Formula, Space group, Method, Remark, Result
Ge0.875Sn0.125/Si0.0625Ge0.84375Sn0.09375 on Si0.25Ge0.75(001), -, HSE06+SOC, -, electron barrier from the first layer into the second 0.0532 eV; hole barrier from the first layer into the second 0.0883 eV; calculated second layer's gap 0.481 eV
ordered W0.875Mo0.125, Im-3m, r2SCAN meta-GGA, -, volume 15.9 Å³/atom
TiSi2O6(100) surface, C2/c, r2SCAN meta-GGA, -, surface energy 0.76 J/m2
"Fm-3m Al(111) on P63/mmc NiSb(0001), fit 4", -, r2SCAN+rVV10, -, shortest distance across 2.27 Å; contact potential -0.319 eV
InGaP2(110) with a La overlayer, -, r2SCAN with HSE06 band edges, this method failed a lab check: a barrier's change between two contacts on one III–V crystal; this method failed a lab check: a barrier's change between two nitrides or other such compounds on Si or Ge, electron barrier 0.779 eV; hole barrier 0.955 eV
CaSc2Te4, Pnma, r2SCAN meta-GGA, -, calculated band gap 0.73 eV
Fm-3m CoSi2(110) on Ia-3 Dy2O3(110), -, r2SCAN+rVV10, this method failed a lab check: work of separation, work of separation 1.61 J/m²
Sb2Te3 on GaTe, -, HSE06 with r2SCAN's spin-orbit shift, -, calculated lower sheet's gap 2.11 eV; calculated upper sheet's gap 0.718 eV
P63/mmc Lu(0001) on Pnma TiSi(110), -, r2SCAN+rVV10, -, work of separation 2.86 J/m²; shortest distance across 2.71 Å; contact potential -0.346 eV
GaP0.5As0.5/GaAs heterojunction (substrate: GaAs(001)), -, HSE06+SOC, -, electron barrier from the first layer into the second -0.287 eV; hole barrier from the first layer into the second -0.143 eV; calculated first layer's gap 1.73 eV; calculated second layer's gap 1.30 eV
Zr(10-10)/BaTe2(112) junction, -, r2SCAN+rVV10, this method failed a lab check: work of separation, work of separation 2.22 J/m²
AgScSe2(10-10)/Ge(100) junction, -, r2SCAN+rVV10, -, shortest distance across 2.45 Å; interface dipole 0.820 eV
Hf(0001)/CaGa4O7(100) junction, -, r2SCAN+rVV10, this method failed a lab check: work of separation, work of separation 3.26 J/m²
Pm-3n V3Sb(111) on P63/mmc MoTe2(0001), -, r2SCAN+rVV10, this method failed a lab check: work of separation, work of separation 1.56 J/m²
MgO2H2(0001)/hexagonal MoTe2(0001) junction, -, r2SCAN+rVV10, -, work of separation 0.269 J/m²; shortest distance across 2.66 Å; interface dipole -0.229 eV
Cs2O(0001)/MgO(100) junction, -, r2SCAN+rVV10, -, work of separation 0.251 J/m²; shortest distance across 3.67 Å; interface dipole -0.184 eV